Computed values

compound; space group; system; theory; remark; result
Ru/RuAl(100) adlayer system with atomic Ru on the Al termination; -; 1.07 nm² of surface per periodic cell; r2SCAN+rVV10//rev-vdW-DF2; "not checked against measurements; lies above a mixture of thinner and denser layers in rev-vdW-DF2; may include the slab's own magnetism"; "mean formation energy per adsorbate (3.7 per nm², against Ru(s)) 1.33 eV; mean formation energy per adsorbate (5.6 per nm², against Ru(s)) 1.26 eV; mean formation energy per adsorbate (7.4 per nm², against Ru(s)) 1.11 eV; mean formation energy per adsorbate (9.3 per nm², against Ru(s)) 1.05 eV; mean formation energy per adsorbate (14.9 per nm², against Ru(s)) 0.77 eV"
the gas-phase protolysis TiF4 + HCl → TiClF3 + HF; -; -; ωB97M-V//ωB97X-D3(BJ); this method missed its lab check on transition metals' reaction enthalpies; "reaction enthalpy at 298 K 31.2 kJ/mol; Gibbs energy of reaction at 100 °C and 1 bar 27.7 kJ/mol; Gibbs energy of reaction at 200 °C and 1 bar 26.8 kJ/mol; Gibbs energy of reaction at 300 °C and 1 bar 25.8 kJ/mol; Gibbs energy of reaction at 400 °C and 1 bar 24.8 kJ/mol"
H-free amorphous silicon oxycarbide with 9 at.% C (Si₄₂C₁₀O₆₄ model); -; one CH4 molecule, diffusion-path bottleneck for a single cell, surrounding ring of 10 Si, 1 C and 9 O, nearest atom of the undisturbed glass 2.34 Å from the centre, closest gas–glass pair H–O at 2.04 Å, evaluated at the transition state; r2SCAN+rVV10; the glass is a bond-switching model; "harmonic wavenumber of the guest with the glass held still (13th highest mode) 290 cm-1; harmonic wavenumber of the guest with the glass held still (14th highest mode) 230 cm-1"
C; Fd-3m; in tension along [210], other stresses relaxed; r2SCAN meta-GGA; past the first instability in r2SCAN; "transverse strain (along [001], at 20% tensile strain) -1.4 %; transverse strain (along [001], at 22.5% tensile strain) -1.5 %; transverse strain (along [001], at 25% tensile strain) -1.7 %; transverse strain (along [001], at 27.5% tensile strain) -1.8 %; transverse strain (along [001], at 30% tensile strain) -2.0 %"
formation of [Ga(C₂O₄)₂(H₂O)₂]⁻ from [Ga(C₂O₄)(H₂O)₄]⁺ and C₂O₄²⁻ in aqueous solution with release of 2 H₂O; -; ligand, in any protonation state: oxalate; ωB97M-V/C-PCM//B3LYP-D4 with no outer waters; the same calculation in ωB97M-V/SMD missed its lab check; log10 of the binding constant at 25 °C 30.4
reaction Rh(cod)(Cp)* → Rh(cyclo[CCHCHCHCH])(cod)* + H* on Rh(111) precovered with 5.1 H per nm²; -; 1.57 nm² cell, cod: 1,5-cyclooctadiene; harmonic transition-state theory on rev-vdW-DF2; "this method missed its lab check on clean surfaces' barriers; the barrier may be too high, as the path starts above the reactants' lowest state; may be too fast, as any rise to the separated fragments isn't counted"; "log10 of the forward rate constant in s⁻¹ (200 °C) 9.6; log10 of the forward rate constant in s⁻¹ (300 °C) 10.2; log10 of the forward rate constant in s⁻¹ (400 °C) 10.7"
β-silicon nitride; P6₃/m, #176; P_Si–Vac_N center, charge -1, spin 1/2, on the N site with 3 Si at a mean 1.74 Å, about C1 symmetry, nucleus: Si with 3 N at 1.78 to 1.83 Å, 2.82 Å from the atom with the most spin; HSE06 hybrid DFT; this charge is never the stable one; "net spin on the atom (in its Voronoi cell) 0.198 electrons; net s spin on the atom (in its PAW sphere) 0.043 electrons; net p spin on the atom (in its PAW sphere) 0.053 electrons; net d spin on the atom (in its PAW sphere) 0.007 electrons"
HfOsSi; P6̄2m, #189; -; r2SCAN meta-GGA; "not checked against measurements; the lattice has imaginary phonons at 295 K in one or more functionals"; "ballistic conductance per area (across the (0001) plane) 0.811 ×10¹⁵ S/m²; ballistic conductance per area (across the (10-10) plane) 0.265 ×10¹⁵ S/m²; ballistic conductance per area (across the (11-20) plane) 0.263 ×10¹⁵ S/m²; ballistic conductance per area (across the (10-11) plane) 0.710 ×10¹⁵ S/m²; ballistic conductance per area (mean over all planes) 0.511 ×10¹⁵ S/m²"
bare Cu(111); -; "Si atom (in C3H9Si; bonded to 3 C, and to 2 Cu of the surface) of the adsorbed product of the step SiMe3(NMe2) → SiMe3* + NMe2*, coverage 1.14 per nm²"; RPBE ΔSCF on r2SCAN+rVV10 geometries; "not checked against measurements; the product may have lower forms"; core-level Si 2p3/2 binding-energy shift (relative to Si bonded to N and 3 C in gaseous SiMe3(NMe2), after adding the adsorbate-free surface's work function) -1.59 eV
amorphous indium gallium zinc oxide with an atomic ratio of In:Ga:Zn = 3:1:2; -; "11 O atoms (those within 4 Å of the defect) at an O vacancy (charge +2; the missing O was bonded to 2 In and 2 Zn; nearest metals Zn at 1.9 Å, In at 2.2 Å, In at 2.3 Å, Zn at 2.5 Å and In at 3.6 Å)"; r2SCAN meta-GGA; "not checked against measurements; a learned potential made the glass; without the cell's charged background, about 0.2 eV higher per unit of positive charge"; mean initial-state O 1s binding-energy shift (relative to the same atoms without the defect) 0.28 eV
aqueous cleavage of the Si-O bond of Si(CH(CH3)2)(OH)2-OSiH3 (a cluster model of a low-k film or a silane's monolayer) by HF with H3O⁺; -; extra explicit H2O: 3, etchant: 1 mol/L, preassociated, mechanism: associative, path: alternative to lowest found; ωB97M-V/C-PCM//B3LYP-D4; this method missed its lab check; Gibbs energy barrier at 25 °C (largest rise from the reactants or any minimum reached first) 87.5 kJ/mol
SiO₂(101) surface (α-cristobalite) bearing 4.9 OH/nm² as single silanols; -; "reaction O-AlMe(OiPr)* + H2O + H2O → O-Al(OH)(OiPr)* + CH4 + H2O (co-reactant's ligand exchange; following O-H* + AlMe2(OiPr) → O-AlMe(OiPr)* + CH4; the grafted Al is bonded to one O and one OH of the surface), cell cross-section 1.63 nm² parallel to the surface"; r2SCAN+rVV10; -; lower bound on the transition state's imaginary frequency 770 cm-1